- cubic double perovskite Sr2AlNbO6: TASK calculated direct gap E_g,dir 3.936 eV
- tetragonal Ga5P4As (#119): DD-r2SCANH calculated direct gap E_g,dir 2.270 eV; vs observed: GaP0.8As0.2 (alloy, F-43m): smallest direct gap = 2.44 eV (polycrystal, 1e+17 carriers per cm³, 300 K, electroreflectance)
- half-Heusler LiZnAs (F-43m), +2% uniaxial strain along [110], other dimensions held: M11 calculated direct gap E_g,dir 5.693 eV; vs observed: unstrained LiZnAs (F-43m): band gap = 1.5 eV (direct)
- tetragonal Na4OBrI (#107): HISS calculated direct gap E_g,dir 4.245 eV
- rhombohedral La3Se2SF3 (#155): HSE06 calculated direct gap E_g,dir 2.297 eV
- WZ GaAs, +3% biaxial (11-20) strain at constant perpendicular cell length: r2SCAN+D3(BJ)-ATM calculated direct gap E_g,dir 0.430 eV; vs observed: unstrained GaAs (cubic, F-43m): band gap = 1.4 eV (298 K)
- tetragonal cesium rubidium sulfide CsRbS (#131): M08-SO calculated direct gap E_g,dir 3.741 eV
- rhombohedral Ge3Si (#160): r2SCAN calculated direct gap E_g,dir 0.697 eV